First-principles data

When the aqueous cleavage of the Si-N bond of SiF3-N(SiH3)2 (a cluster model of silicon nitride) by NH2OH (by its O) (with 3 extra explicit water molecules and 1 M etchant, via an associative route) is calculated with LC-ωPBE-D3(BJ)/SMD//B3LYP-D4 (remark: this method missed its lab check), the Gibbs free energy of the reactant complex relative to the separated reactants at 25 °C is 31.1 kJ/mol, the ΔG at 25 °C from the separated reactants to the first transition state (Si–O bond formation with hydrogen transfer) is 42.3 kJ/mol, the ΔG of the first intermediate (adduct) vs. separated reactants at 25 °C is -26.9 kJ/mol, the ΔG‡ of TS2 (2 H transfers) measured from the separated reactants at 25 °C is 24.4 kJ/mol, the relative Gibbs energy of the adduct INT2 (25 °C, separated reactants as zero) is 11.0 kJ/mol and the Gibbs free energy of TS3 (Si-O bond formation) relative to the separated reactants at 25 °C is 31.6 kJ/mol.
We ran PBE0-D3(BJ)/SMD//B3LYP-D4 on aqueous-phase Si–O bond scission by HF + H3O⁺ in the SiO2 model cluster SiF3-OSi(OSiH3)3 (associative mechanism, 3 additional explicit waters, preformed etchant complex at 1 mol/L) (remark: this method missed its lab check) and found that its Gibbs free energy of the reactant complex relative to the separated reactants at 25 °C is 33.8 kJ/mol, its ΔG at 25 °C from the separated reactants to the first transition state (Si–F bond formation with hydrogen transfer) is 47.7 kJ/mol, its ΔG of the first intermediate (adduct) vs. separated reactants at 25 °C is 32.3 kJ/mol, its relative free energy of TS2 at 25 °C (Si-O bond formation, separated reactants taken as zero) is 50.4 kJ/mol, its relative Gibbs energy of the adduct INT2 (25 °C, separated reactants as zero) is 44.1 kJ/mol and its ΔG(INT3, adduct) vs. separated reactants at 25 °C is 34.9 kJ/mol.
We ran ωB97M-V/SMD//B3LYP-D4 on the aqueous-phase scission of the Si-C linkage by OH⁻ in the Si(OH)2F-CH3 cluster representing an organosilicate low-κ dielectric (with 3 extra explicit water molecules and 1 M etchant, via an associative route) (remark: this method missed its lab check) and found that its Gibbs free energy of the reactant complex relative to the separated reactants at 25 °C is -13.6 kJ/mol, its ΔG at 25 °C from the separated reactants to the first transition state (Si–O bond formation with hydrogen transfer) is 37.3 kJ/mol, its relative Gibbs energy of the intermediate adduct (25 °C, separated reactants taken as zero) is 2.1 kJ/mol, its G_rel of TS2 (Si–C scission + 2 H transfers, 25 °C, zero at isolated reactants) is 121.6 kJ/mol and its free energy of the product complex with respect to the isolated reactants at 25 °C is -106.5 kJ/mol.
When the Si-O bond-breaking step in wet etching of low-k SiCOH (modeled by the Si(CH3)(OH)2-OH cluster) by HF in water (with 3 extra explicit water molecules and 1 M etchant, via an associative route) is calculated with r2SCAN-D4/SMD//B3LYP-D4 (remark: this method missed its lab check), the Gibbs free energy of the reactant complex relative to the separated reactants at 25 °C is 12.2 kJ/mol, the ΔG at 25 °C from the separated reactants to the first transition state (Si–F bond formation with hydrogen transfer) is 66.8 kJ/mol, the ΔG of the first intermediate (adduct) vs. separated reactants at 25 °C is 58.2 kJ/mol, the relative Gibbs energy of the adduct INT2 (25 °C, separated reactants as zero) is 29.6 kJ/mol, the ΔG(INT3, adduct) vs. separated reactants at 25 °C is 28.5 kJ/mol and the free energy of the product complex with respect to the isolated reactants at 25 °C is -7.9 kJ/mol.